Computed values

With DFT-HSE06, we obtain for KNbO3 in P4mm (+2% biaxial strain in the (110) plane) a calculated smallest direct gap of 3.733 eV, an energy relative to the unstrained cell of 6.242 meV/atom and a mean in-plane stress, positive in tension of 4.139 GPa.

With DFT-r2SCAN, we obtain for SrAgBi in P-6m2 a density of 7.188 g/cm³, a mean distance to the nearest neighbour of 3.071 Å, a lattice constant a of 4.844 Å, a lattice constant c of 4.597 Å and a mean distance from the Ag site to its 3 nearest neighbours of 2.797 Å.